Simulation summary

## a-HfO2 (6.7 F/nm²), surface O atom (bonded to 3 Hf, and to Ti of the adsorbate; 3.2 Å below the adsorbate-free surface's top heavy atom) beside intact adsorbed TiCl4, coverage 0.84 per nm²
PBEsol ΔSCF on r2SCAN+rVV10 geometries results
remark: its lab check passed, but had no case like this; one small patch, and a learned potential made the glass; the surface is metastable, as it has a lower form; a bond of the surface opens
core-level O 1s binding energy (from the vacuum level of the adsorbate-free surface, calibrated to one measured line): 536.00 eV
core-level O 1s binding-energy shift (relative to the substrate's own line): 0.22 eV

## OH-terminated α-cristobalite SiO2(101) bearing 4.9 single Si–OH groups per square nanometer, O atom (in C4H12NO3Si; bonded to H and O; donating an H bond to O) of the adsorbed product of the step O-SiH2(NEt2)* + O3 → O-SiH2(NEtCHMe-OOOH)* (earlier: SiH2(NEt2)2 binds at O-H and loses NEt2 as HNEt2), coverage 0.61 per nm²
r2SCAN ΔSCF on r2SCAN+rVV10 geometries results
remark: its lab check passed, but had no case like this; the product may have lower forms; less sure, as electrons probably drifted into a level that the hole pulls down
core-level O 1s binding energy (from the vacuum level of the adsorbate-free surface, calibrated to one measured line): 539.40 eV
core-level O 1s binding-energy shift (relative to the substrate's own line): 1.42 eV
final-state (screening) part of the O 1s shift (relative to the substrate's own line): -0.26 eV

## hydroxylated wurtzite ZnO(0001), with 5.6 bridging OH per nm², surface O atom (bonded to H and Zn, and to Sn of the adsorbate; 0.7 Å above the adsorbate-free surface's top heavy atom) beside the adsorbed product of the step O-H* + SnI4 → O-SnI3* + HI, coverage 0.92 per nm²
HSE06 ΔSCF on r2SCAN+rVV10 geometries results
remark: its lab check passed, but had no case like this; the slab has an unscreened polarization field; the slab's own field lowers the top's lines by roughly 0.2 eV against the substrate's; the product may have lower forms
core-level O 1s binding energy (from the vacuum level of the adsorbate-free surface, calibrated to one measured line): 535.54 eV
core-level O 1s binding-energy shift (relative to the substrate's own line): 2.43 eV